Simulation summary

GGA-PBEsol gives an indium dopant on an aluminum site (5-fold site) in CaPt₄Al₆ (P-6m2) (1 out of 18) a N(E) within ~0.4 eV of EF of 0.371 states/eV per atom.
HSE predicts that K₂AgAuS₂(100) (C2/m) (t_film = 12.1 Å) has an ionization energy of 4.6 eV.